DFT results

A W atom (in F5W; bonded to 5 F, and to N of the surface) of the adsorbed product of the step WF6 → WF5* + F* on clean GaN(10-10) slab (θ = 1.01 nm⁻²) was studied in r2SCAN ΔSCF on r2SCAN+rVV10 geometries (remark: not checked against measurements; the product may have lower forms; less sure, as electrons probably drifted into a level that the hole pulls down; less sure for a transition metal in a compound), where its XPS chemical shift of W 4f7/2 vs. W bonded to 6 F in WF6(g) equals -4.66 eV and its final-state contribution to the W 4f7/2 core-level shift relative to W bonded to 6 F in gas-phase WF6 equals -3.11 eV. The band of the rock of CH3 bonded to N (the highest in wavenumber of 3 such; 2 modes per cell) at the reacting site after the step SiMe2(NMe2)2 → SiMe2(NMe2)* + NMe2* on bare monoclinic HfO2(-111) (1.3 nm² cell) was studied in r2SCAN+rVV10 (remark: the product may have lower forms), where its weight of the assigned motion in the band equals 67 %. An ordered monolayer of the thiol C4H10S (R-SH → RS* + H*, R = butyl, H* on a surface anion) on pristine (110) surface of rutile GeO2 (molecules packed at 2.8 per nm², 1 to a cell) was studied in rev-vdW-DF2 (remark: this kind of calculation missed its lab check; sensitive to the slab's thickness; such changes were mostly too negative), where its Φ_coated − Φ_uncoated (step in E_vac at zero band bending) equals -1.75 eV. Within r2SCAN+rVV10, Cl on N's site beside a vacancy of N in free-standing monolayer h-BN (remark: such values missed their lab check) is found to have a (2+/+) defect level above the top of the valence band of -1.84 eV, a defect level ε(+2/+1) with respect to the vacuum level of -7.88 eV, a (+/0) defect level above the top of the valence band of 0.80 eV, a defect level ε(+1/0) with respect to the vacuum level of -5.24 eV, a (0/-) defect level above the top of the valence band of 3.17 eV and a defect level ε(0/-1) with respect to the vacuum level of -2.88 eV. interstitial germanium close to the interface of a HfO2/SiO2 bilayer on (001)-oriented Si0.75Ge0.25 biaxially strained to the Si lattice constant (0.9 Å into the Si0.75Ge0.25 from interface 4, the lower (001) face of Si0.75Ge0.25 against SiO2, bonded to 3 O at charge +2, bonded to 2 Si at charge -1) was studied in HSE06 (remark: one site in one model; one charge is only metastable; its depth differs with its charge; this method missed its lab check), where its ε(+2/0) − E_VBM, Si0.75Ge0.25 equals -0.17 eV, its (+2/0) charge transition level below the CBM of Si0.75Ge0.25 equals 1.09 eV, its +2/0 CTL referenced to the VBM of amorphous HfO2 equals 3.33 eV, its E_C − E_t (+2/0, a-HfO2) equals 2.23 eV, its +2/0 CTL referenced to the VBM of amorphous SiO2 equals 3.90 eV and its E_C − E_t (+2/0, a-SiO2) equals 3.58 eV. the P21/c monoclinic phase of Hf0.25Zr0.75O2 with Gd dopants at 6.25% of cation sites and charge-neutralizing O vacancies at 1.56% of sites (fully relaxed, single Zr23Hf7Gd2O63 SQS) was studied in r2SCAN (remark: not checked against measurements), where its direction-averaged optical permittivity equals 4.70. Within RPBE//rev-vdW-DF2, NH3 on the hfac-covered Ru(0001) surface (1.3 hfac nm⁻²) (1.59 nm² cell, hfac: hexafluoroacetylacetonate) (remark: the same calculation in rev-vdW-DF2 missed its lab check on clean surfaces; the clean surface's cell may differ in width) is found to have a ΔE_ads relative to the clean surface (positive = weaker adsorption) of -0.29 eV. Within HISS, Zn on Al's site near the interface of amorphous Al2O3 on amorphous InGaZn4O7 (5.1 Å into the amorphous Al2O3 from interface 2, at a site bonded to 5 O, Fermi level at the VBM of amorphous InGaZn4O7, against hcp Zn and fcc Al) (remark: one site in one model; includes a wider rearrangement of the stack; not converged with the cell's size; a hybrid's energy for a metal is a doubtful reference; not checked against measurements) is found to have a formation energy (q = +1) of 3.43 eV.